Calculated properties

cubic yttrium oxide (Ia-3, no. 206), defect pair of a F dopant on an O site and an interstitial H atom, charge -1, spin 1/2, about C1 symmetry, nucleus: Y with 6 O at 2.25 to 2.38 Å, 3.75 Å from the atom with the most spin | hybrid DFT (HSE06) (remark: hardly checked against measurements for such a metal; the orbital term is left out, and may be large; the isotropic part lacks core polarization) | ⁸⁹Y HFC principal value (smallest in magnitude) -17.5 MHz | ⁸⁹Y hyperfine A-tensor eigenvalue of second-largest magnitude -18.4 MHz | ⁸⁹Y principal hyperfine coupling constant (largest in magnitude) -26.0 MHz